F⁻ formation from gaseous HfF2(NH2) by electron-induced ion-pair dissociation, leaving HfF(NH2)⁺ was studied in B2GP-PLYP-D3(BJ)//ωB97X-D3(BJ) (remark: not checked against measurements), where its thermodynamic threshold (T = 0 K) equals 10.27 eV.

Within PBE0-D3(BJ)//ωB97X-D3(BJ), dissociative ionization of gaseous CH2FCHF by electron impact to give rearranged CH2FCH⁺, neutral F and 2 outgoing electrons (parent molecule: 1,2-difluoroethyl radical) (remark: not checked against measurements) is found to have a thermodynamic threshold (T = 0 K) of 12.14 eV.

the gas-phase EI fragmentation pathway V(O)H + e⁻ → VO + H⁺ + 2e⁻ was studied in r²SCAN-D4//ωB97X-D3(BJ) (remark: not checked against measurements), where its thermodynamic threshold (T = 0 K) equals 16.00 eV.

Within B2GP-PLYP-D3(BJ)//ωB97X-D3(BJ), the gas-phase dissociative electron attachment e⁻ + TeH(OMe) → TeH + OCH3⁻ (remark: not checked against measurements) is found to have a thermodynamic threshold (T = 0 K) of 0.50 eV.

Within ωB97M-V//ωB97X-D3(BJ), the gas-phase dissociative ionization e⁻ + Hf(EtCp)(NMe2) → Hf(NMe2)⁺ + EtCp + 2 e⁻ (remark: not checked against measurements; spin-contaminated) is found to have a thermodynamic threshold (T = 0 K) of 10.05 eV.

Within r²SCAN-D4//ωB97X-D3(BJ), the gas-phase DEA reaction AsH2I + e⁻ → AsH2⁻ + I (remark: not checked against measurements) is found to have a thermodynamic threshold (T = 0 K) of 0.88 eV.

dissociative electron attachment to gas-phase NiHBr yielding H⁻ and NiBr was studied in ωB97M-V//ωB97X-D3(BJ) (remark: not checked against measurements), where its thermodynamic threshold (T = 0 K) equals 1.50 eV.

dissociative electron attachment to gas-phase BH3(AsH3) yielding H⁻ and BH2(AsH3) was studied in r²SCAN-D4//ωB97X-D3(BJ) (remark: not checked against measurements), where its thermodynamic threshold (T = 0 K) equals 3.15 eV.